Simulation summary

When Si solute in the Σ19 (331)/[1-10] symmetrical tilt grain boundary of fcc Cu (one solute atom per 1.11 nm²) is calculated with RPBE (remark: only its sign in r2SCAN was checked against measurements), the Rice-Wang change in the work of separation per solute atom (negative if embrittling) (solute at its most stable site on either fracture surface) is -0.10 eV. When Pd at the Σ5 (001) twist grain boundary in bcc Mo (one solute atom per 0.99 nm²) is calculated with RPBE (remark: only its sign in r2SCAN was checked against measurements), the Rice-Wang change in the work of separation per solute atom (negative if embrittling) (solute left where the cleavage finds it) is -0.96 eV.